Calculated properties

compound  symmetry  method  share of the lattice thermal conductivity that is tunnelling between modes at 300 K by the Boltzmann equation in r2SCAN [%]  ratio of the best direction's lattice thermal conductivity to the worst's at 300 K by the Boltzmann equation in r2SCAN  lattice thermal conductivity in its worst direction at 300 K by the Boltzmann equation in r2SCAN [W/(m K)]  mean width of the phonons, as a share of their frequency, in r2SCAN at 300 K [%]  mean lattice thermal conductivity at 300 K by the Boltzmann equation in r2SCAN [W/(m K)]
Ag2ZnSnS4  #121  Boltzmann equation in r²SCAN  9.48  1.87  0.84  4.0  1.33